Computed values

DFT (LDA) gives a (100) slab of ordered InP₀.₄Sb₀.₆ (#44) (6.6-Å-thick slab) an EA of 4.6 eV.
vdW-DF-C09 predicts that the (100) surface of Al3P2As (I-4m2) (7.9 Å film) has an EA of 4.3 eV.
PBE+D3(BJ) gives a two-dimensional structure of ordered InSe₀.₅S₀.₅ (#160) (thickness of 2 layers) (remark: doubtful) an EA of 4.9 eV.
DFT-PBE gives a slab cut parallel to the (112̄0) plane of Na₂HCl (around 7 Å thick, {110} surface in the parent cubic setting, substitutional I on the outermost Cl sites) an EA of 2.0 eV.
HSE06@PBE gives the (11-20) surface of GeSnSTe (R3m) (4.2 Å film) an EA of 3.6 eV.
DFT-PBEsol gives a (112̄0) slab of GaAl₂P₃ (#156) (7.7-Å-thick slab) an EA of 4.3 eV.
Experiment gives SnS2 (P-3m1) an electron affinity of 4.16 eV (single crystal, 300 K, slight surface contamination, possible band bending, XPS and IPES). DFT (LDA) gives a two-dimensional structure of 4H-SnS₂ (layer number N = 1) an EA of 5.5 eV.
In the lab, Na3Sb (P63/mmc) shows an electron affinity of 2.1 eV. DFT (r2SCAN) gives a (0001) slab of hexagonal Na₃Sb (14.3-Å-thick slab) an EA of 1.8 eV.